Calculated properties

| formula | symmetry | system | observed | method | remark | result |
|---|---|---|---|---|---|---|
| MnPd$_3$Ag$_4$ | Immm | spins alternating (110) planes | - | DFT (PBEsol) | - | electronic DOS in a window of about ±0.4 eV centered on the Fermi energy 0.361 states/eV per atom; max. atomic spin moment m$_s$ 3.977 μ_B; energy relative to the FM-initialized state 29.51 meV per Mn atom |
| C$_{20}$H$_{20}$F$_6$O$_4$PS$_{12}$ | P-1 | - | - | rVV10 | - | electronic DOS in a window of about ±0.4 eV centered on the Fermi energy 0.068 states/eV per atom |
| NiPt$_3$Si$_8$ | Pm-3m | +2.4% biaxial strain in the (110) plane | - | LAK | - | electronic DOS in a window of about ±0.4 eV centered on the Fermi energy 0.266 states/eV per atom; mean in-plane stress σ$_∥$ (positive = tensile) 4.419 GPa |
| LaNi3PtGa6 | Amm2 | - | - | DFT (PBEsol) | - | electronic DOS in a window of about ±0.4 eV centered on the Fermi energy 0.413 states/eV per atom |
| Pd3Ni3GeSi5 | P4mm | -1.2% uniaxial strain along [110] | - | r²SCAN+rVV10 | - | electronic DOS in a window of about ±0.4 eV centered on the Fermi energy 0.277 states/eV per atom; energy relative to the unstrained structure 1.509 meV/atom; uniaxial normal stress (compression negative) -3.085 GPa |
| TiPt4S4Se6 | P3m1 | - | - | r²SCAN+D3(BJ) | - | electronic DOS in a window of about ±0.4 eV centered on the Fermi energy 0.184 states/eV per atom |
| In$_5$HfN$_6$ | C2/m | - | - | DFT (PBEsol) | - | electronic DOS in a window of about ±0.4 eV centered on the Fermi energy 0.196 states/eV per atom |
| WTaSSe$_3$ | C2/m | - | - | rev-vdW-DF2 | - | electronic DOS in a window of about ±0.4 eV centered on the Fermi energy 0.528 states/eV per atom |
| InAl2B5N8 | P3m1 | - | - | DFT-LDA | - | electronic DOS in a window of about ±0.4 eV centered on the Fermi energy 0.189 states/eV per atom |
| BaBiO3 | Pm-3m | at 6 GPa | - | TM | doubtful: the cells may differ in a second way, such as a distortion that only some of them made, so their differences needn't come from the stated change | electronic DOS in a window of about ±0.4 eV centered on the Fermi energy 0.139 states/eV per atom |
| PdSiTe | Pca21 | +3% biaxial strain in the (100) plane, other dimensions held | - | hybrid DFT (HSE06) | doubtful: the average over energy may be far from the value at the Fermi level itself, and can even change the other way | electronic DOS in a window of about ±0.4 eV centered on the Fermi energy 0.157 states/eV per atom |
| Ga2AlNAs2 | P3m1 | - | - | DFT-LDA | - | electronic DOS in a window of about ±0.4 eV centered on the Fermi energy 0.095 states/eV per atom |
| CuGeP2 | Cm | - | - | BEEF-vdW | - | electronic DOS in a window of about ±0.4 eV centered on the Fermi energy 0.315 states/eV per atom |
| WHf$_3$S$_4$Se$_4$ | Cm | Cm order with 33% unlike pairs | - | DFT (PBEsol) | - | electronic DOS in a window of about ±0.4 eV centered on the Fermi energy 0.244 states/eV per atom; energy difference ΔE with respect to the R3m ordered configuration -27.67 meV/atom |
| Ba$_2$CoB$_2$O$_6$ | R-3m | +3.6% biaxial strain in the (0001) plane | - | DFT (PBEsol) | doubtful: the average over energy may be far from the value at the Fermi level itself, and can even change the other way | electronic DOS in a window of about ±0.4 eV centered on the Fermi energy 0.324 states/eV per atom |
| NbSe2 | P63/mmc | +3% uniaxial strain along [1-100], other dimensions held | - | vdW-DF-cx | - | electronic DOS in a window of about ±0.4 eV centered on the Fermi energy 0.650 states/eV per atom |
| manganese ditelluride | Fd-3m | - | MnTe2 (cubic, Pa-3): ordered moment = 5 μB (for Mn, 4.2 K) | LDA (VWN) | - | electronic DOS in a window of about ±0.4 eV centered on the Fermi energy 0.677 states/eV per atom; max. atomic spin moment m$_s$ 3.108 μ_B |
| LaY$_3$Zn$_3$Ga | R3m | R3m order with 25% unlike pairs | - | DFT (r2SCAN) | - | electronic DOS in a window of about ±0.4 eV centered on the Fermi energy 0.748 states/eV per atom; energy per atom referenced to the R3m-ordered phase with 50% unlike pairs -7.847 meV/atom |
| Zr$_3$Bi$_2$As | Cmcm | - | - | HSEsol | - | electronic DOS in a window of about ±0.4 eV centered on the Fermi energy 0.391 states/eV per atom |
| WCr2PtC | P4/mmm | +1% biaxial strain in the (001) plane, other dimensions held | - | hybrid DFT (HSE06) | - | electronic DOS in a window of about ±0.4 eV centered on the Fermi energy 0.392 states/eV per atom; electron spin polarization in an energy window around E$_F$ 9.76 %; max. atomic spin moment m$_s$ 2.492 μ_B; energy relative to the unstrained structure 3.904 meV/atom; mean in-plane stress σ$_∥$ (positive = tensile) 4.618 GPa |
| Ag$_2$NiGeSe$_4$ | I-4 | no spin | - | DFT (r2SCAN) | - | electronic DOS in a window of about ±0.4 eV centered on the Fermi energy 0.637 states/eV per atom |
| Y$_2$Ni$_6$AlTl$_3$ | C2/m | +2% biaxial strain in the (100) plane | - | vdW-DF-C09 | - | electronic DOS in a window of about ±0.4 eV centered on the Fermi energy 0.883 states/eV per atom |
| Au6ZnGa | Pmmm | - | - | DFT (PBEsol) | - | electronic DOS in a window of about ±0.4 eV centered on the Fermi energy 0.285 states/eV per atom; energy difference ΔE with respect to the Fmmm ordered configuration 0.543 meV/atom |
| Zn2Rh4HfMg | P4/mmm, tetragonal | P4/mmm site ordering, fraction of unlike pairs = 100% | - | DFT (r2SCAN) | - | electronic DOS in a window of about ±0.4 eV centered on the Fermi energy 0.360 states/eV per atom |